DFT results

TiN/o-Hf<sub>0.5</sub>Zr<sub>0.5</sub>O<sub>2</sub>/TiN stack in short circuit ((001)-oriented Pca2_1 film, Ti-terminated (111) electrodes), 8 cation planes thick, ordered alloy, rock-salt TiN strained to fit the film, abrupt single-domain model, polarization counted from cubic fluorite, with Mo in place of the metal of the electrode's first plane at its top interface by PBEsol with a finer k-mesh on r2SCAN+rVV10 geometries (remark: not checked against measurements) → E<sub>up</sub> − E<sub>down</sub> per unit area -1.06 J/m^2
(0001)-oriented wurtzite Al<sub>0.67</sub>Sc<sub>0.33</sub>N between shorted (111)-oriented platinum electrodes, 8 cation planes thick, ordered alloy with zigzag chains of the rarer cation, fcc Pt strained to fit the film, abrupt single-domain model, with Hf in place of all the outermost cations at its top interface by spin-polarized r2SCAN+rVV10 on geometries relaxed without spin (remark: not checked against measurements) → E<sub>up</sub> − E<sub>down</sub> per unit area -0.77 J/m^2
(0001)-oriented wurtzite Al<sub>0.67</sub>Sc<sub>0.33</sub>N between short-circuited titanium-terminated TiN(111) electrodes, 8 cation planes thick, ordered alloy with zigzag chains of the rarer cation, rock-salt TiN strained to fit the film, single domain, with Y in place of all the outermost cations at its top interface by PBEsol with a finer k-mesh on r2SCAN+rVV10 geometries (remark: not checked against measurements; the electrode is strained by up to 5.6%; an interface reacted) → E<sub>up</sub> − E<sub>down</sub> per unit area 0.44 J/m^2
(0001)-oriented wurtzite AlN between shorted (111)-oriented platinum electrodes, 8 cation planes thick, fcc Pt strained to fit the film, abrupt single-domain model, with 1/3 N removed and 1/3 O added for each outermost cation at its top interface by PBEsol with a finer k-mesh on r2SCAN+rVV10 geometries (remark: not checked against measurements; an electrode reconstructed) → E<sub>up</sub> − E<sub>down</sub> per unit area 0.20 J/m^2
short-circuited Mo(110)/HfO<sub>2</sub>(001)/Mo(110) capacitor with a polar Pca2_1 film, 8 cation planes thick, bcc Mo strained to fit the film, abrupt single-domain model, polarization counted from cubic fluorite, with 1/2 O added and 1/2 H added for each outermost cation at its top interface by PBEsol with a finer k-mesh on r2SCAN+rVV10 geometries (remark: not checked against measurements) → E<sub>up</sub> − E<sub>down</sub> per unit area -0.06 J/m^2
TiN/o-ZrO<sub>2</sub>/TiN stack in short circuit ((001)-oriented Pca2_1 film, Ti-terminated (111) electrodes), 8 cation planes thick, rock-salt TiN strained to fit the film, abrupt single-domain model, polarization counted from cubic fluorite, with 1/2 O removed and 1/2 N added for each outermost cation at its top interface by r2SCAN+rVV10 (remark: not checked against measurements) → E<sub>up</sub> − E<sub>down</sub> per unit area -0.18 J/m^2, top-electrode voltage at which both polarization states are equally stable (to first order) 0.21 V